Computed values

formula; system; theory; remark; result
Ru(0001) with a quarter monolayer of atomic oxygen adsorbed at hcp hollows in a (2×2) arrangement; "N atom (bonded to 2 C and Hf, and to Ru of the surface; one of 2 alike) of intact adsorbed Hf(NMe2)4, coverage 0.99 per nm²"; r²SCAN ΔSCF on r²SCAN+rVV10 geometries; its lab check passed, but had no case like this; N 1s XPS peak position on a Fermi-referenced binding-energy scale calibrated with one measured line 397.57 eV
gaseous (tert-butylimido)tris(ethylmethylamido)tantalum (Ta(NtBu)(NEtMe)3); "N atom (bonded to 2 C and Ta; one of 3 alike), isolated molecule"; r²SCAN ΔSCF on r²SCAN+rVV10 geometries; its lab check passed, but lacked some of these elements; "N 1s BE (vs. E_vac, one-point calibration to experiment) 402.97 eV; N 1s XPS peak shift in binding energy, referenced to N with 3 bonded H neighbours in NH3 vapour -2.55 eV; N 1s initial-state shift vs. N bound to 3 H in NH3(g) -0.10 eV; final-state term of ΔBE(N 1s) vs. gas-phase NH3 (reference N bonded to 3 H) -2.45 eV"
bare RuAl(110); N atom (bonded to H and 2 Si) of intact adsorbed SiMe3(NHSiMe3), coverage 1.00 per nm²; RPBE ΔSCF on r²SCAN+rVV10 geometries; "its lab check passed, but had no case like this; at best metastable, as a reacted form is lower"; N 1s XPS peak position on a Fermi-referenced binding-energy scale calibrated with one measured line 397.76 eV
α-cristobalite SiO2(101) with 4.9 single silanols per nm²; "N atom (in C16H41HfN4; bonded to 2 C and Hf; N-C 1.46 Å, N-Hf 2.11 Å) of reacted Hf(NEt2)4 (turned into C16H41HfN4 (with H from the slab, on O)), coverage 0.61 per nm²"; HSE06 ΔSCF on r²SCAN+rVV10 geometries; "its lab check passed, but had no case like this; other products may be lower"; EB(N 1s) (adsorbate-free surface E_vac = 0, calibrated to one experimental line) 402.06 eV
bare amorphous InGaZnO4; "N atom (in C8H24N4Ta; bonded to 2 C and Ta, and to Ga of the surface) of the adsorbed product of the step Ta(NMe2)5 → Ta(NMe2)4* + NMe2*, coverage 0.86 per nm²"; r²SCAN ΔSCF on r²SCAN+rVV10 geometries; "its lab check passed, but had no case like this; one small patch, and a learned potential made the glass; the product may have lower forms"; EB(N 1s) (adsorbate-free surface E_vac = 0, calibrated to one experimental line) 404.33 eV
amorphous HfO2 layer between (001)-oriented TiN electrodes with an additional 5.2 oxygen atoms per square nanometre; "N atom (bonded to 5 Ti at 2.10 to 2.20 Å and 1 Hf at 2.66 Å; in the electrode's outer plane) in a stack"; LAK ΔSCF on r²SCAN geometries; "atoms' shifts narrowly missed their lab check; one small model of the interface; the stack has a lower, rebuilt form"; "Fermi-level-referenced N 1s binding energy (calibrated with one measured line) 396.50 eV; relative N 1s binding energy (mean line inside the electrode set to zero) -0.74 eV"
NH2/NH-terminated β-Si3N4(0001) with 6.0 NH2 nm⁻² and 6.0 NH nm⁻²; "N atom (in C6H18HfN3; bonded to 2 C and Hf; one of 2 alike) of the adsorbed product of the step N-Hf(NEtMe)3* + NH3 → N-Hf(NH2)(NEtMe)2* + HNEtMe (earlier: Hf(NEtMe)4 binds at N-H and loses NEtMe as HNEtMe), coverage 0.67 per nm²"; HSE06 ΔSCF on r²SCAN+rVV10 geometries; "its lab check passed, but had no case like this; the product may have lower forms"; "EB(N 1s) (adsorbate-free surface E_vac = 0, calibrated to one experimental line) 401.11 eV; EB(N 1s) − EB(substrate N 1s) 0.68 eV"
gaseous tetrakis(dimethylamido)hafnium (Hf(NMe2)4); "N atom (bonded to 2 C and Hf; one of 4 alike), isolated molecule"; PBEsol ΔSCF on r²SCAN+rVV10 geometries; its lab check passed, but lacked some of these elements; "N 1s BE (vs. E_vac, one-point calibration to experiment) 403.13 eV; N 1s XPS peak shift in binding energy, referenced to N with 3 bonded H neighbours in NH3 vapour -2.39 eV"
O-terminated TiN(111) (1 ML of O on the sites of the next N layer, with H on one third of the O atoms); "N atom (in C2H7N, which has no bond to the surface; bonded to H and 2 C) of reacted Sn(NMe2)4 (split into C6H20N3Sn (with H2 from the slab, with no bond to the surface) and C2H7N (with H from the slab, with no bond to the surface)), coverage 1.08 per nm²"; RPBE ΔSCF on r²SCAN+rVV10 geometries; "its lab check passed, but had no case like this; an idealized termination; other products may be lower; the hole is probably overscreened in this small cell"; "N 1s XPS peak position on a Fermi-referenced binding-energy scale calibrated with one measured line 399.74 eV; EB(N 1s) − EB(substrate N 1s) 2.52 eV"
Al2O3 on Al0.25Ga0.75N(0001); mean line of the regular N atoms inside the Al0.25Ga0.75N in a stack; HSE06 ΔSCF; "one small model of the interface; the glass has partly ordered"; energy separation between the N 1s core level and the Al0.25Ga0.75N VBM, after calibration to one experimental XPS peak 395.01 eV
clean Mo(110) surface; "N atom (in C2H6N; bonded to 2 C, and to 2 Mo of the surface) of reacted Mo(NtBu)2(NMe2)2 (split into C10H24MoN3 (on Mo) and C2H6N (on Mo)), coverage 0.65 per nm²"; PBEsol ΔSCF on r²SCAN+rVV10 geometries; "its lab check passed, but had no case like this; other products may be lower"; N 1s XPS peak position on a Fermi-referenced binding-energy scale calibrated with one measured line 398.65 eV
bare, unpassivated (10-10) AlN; "surface N atom (bonded to 3 Al, and to Si of the adsorbate; 0.2 Å above the adsorbate-free surface's top heavy atom) beside reacted SiMe3(NMe2) (split into C4H12NSi (on Al and N) and CH3 (on Al)), coverage 1.08 per nm²"; PBEsol ΔSCF on r²SCAN+rVV10 geometries; "its lab check passed, but had no case like this; other products may be lower"; "EB(N 1s) (adsorbate-free surface E_vac = 0, calibrated to one experimental line) 402.26 eV; EB(N 1s) − EB(substrate N 1s) 0.90 eV"